At the rev-vdW-DF2 level, the band of the bend of OH bonded to two Zn (mixed with the bend of OH bonded to Ga and In; the lower in wavenumber of 2 such; one mode per cell) at the reacting site after the step O-SiH2(NEt2)* + H2O → O-SiH2(OH)* + HNEt2 (earlier: SiH2(NEt2)2 binds at O-H and loses NEt2 as HNEt2) on amorphous InGaZnO4 surface model (OH coverage = 6.9 nm⁻²) (1.2 nm² surface cell) (remark: not checked against measurements; one small patch, and a learned potential made the glass; the product may have lower forms) shows a per-cell infrared absorption intensity for light polarized normal to the surface of 7.4 km/mol.